Simulation summary

According to RPBE, PbZnSeTe in P3m1 has an energy of formation of -0.42 eV per atom.
At the optB88-vdW level, ordered W0.5Mo0.5Te2 in P-6m2 (-1.5% (0001) biaxial strain) shows a mean electron mass of 0.44 electron masses.
At the HSE06@PBE level, ordered InGa0.5Al0.5O3 in R3 (-1.5% (0001) biaxial strain) shows a calculated smallest direct gap of 3.937 eV.
At the PBE level, NdCoAl in Pnma shows an energy of formation of -0.36 eV per atom.